ZrBi2O5 (Pnma) by r2SCAN => quadrupole coupling size (Zr) 11.2 MHz, highest NQR line (Zr) 2.96 MHz
MnMgF6 (P-31c) by r2SCAN+U => quadrupole coupling size (Mn) 2.00 MHz, highest NQR line (Mn) 0.599 MHz, field gradient Vzz (F) 15.1 ×10²¹ V/m², field gradient's asymmetry (F) 0.15
BaSr2Mn2Si4O14 (C2) by r2SCAN+U => quadrupole coupling size (Sr) 43.3 MHz, highest NQR line (Sr) 7.11 MHz
AlCaSr2Ge2 (Ibam) by r2SCAN => quadrupole coupling size (Ca) 1.92 MHz, highest NQR line (Ca) 0.389 MHz, field gradient Vzz (Al) -0.40 ×10²¹ V/m², field gradient's asymmetry (Al) 0.24, quadrupole coupling size (Al) 1.42 MHz, highest NQR line (Al) 0.422 MHz
AlNi2Er2 (Immm) by r2SCAN => quadrupole coupling size (Al) 7.54 MHz, highest NQR line (Al) 2.13 MHz
CuPt2Pd (P4/mmm) by r2SCAN => quadrupole coupling size (Cu) 3.59 MHz, highest NQR line (Cu) 1.80 MHz
Bi3LiO4At2 (Amm2) by r2SCAN => quadrupole coupling size (O) 3.48 MHz, highest NQR line (O) 1.03 MHz
Ba6S2I3Br (C2/m) by r2SCAN+rVV10 => quadrupole coupling size (Br) 3.47 MHz, highest NQR line (Br) 1.84 MHz